Computed values

Crystal  System  Method  Remark  C_Q (e²qQ/h) of ¹¹⁵In [MHz]  Asymmetry parameter of the nuclear quadrupole interaction
amorphous InGaZnO4 (cooled at 3 K/ps)  In atom (with a share of the trapped electrons; neighbours O at 2.13, 2.15 and 2.16 Å; nearest metal Ga at 2.60 Å; 2.11 Å from the defect) at an O vacancy holding one H (charge -1; as H on metal; the missing O was bonded to 1 Ga and 3 Zn; nearest metals Zn at 2.0 Å, Ga at 2.0 Å, In at 2.1 Å, Zn at 2.8 Å and Ga at 2.9 Å)  HSE06 on r2SCAN geometries  such values missed their lab check, which had only other elements; a learned potential made the glass; metals trap two of the electrons, and in HSE06 such forms are almost never as stable as charge +1  -360  0.78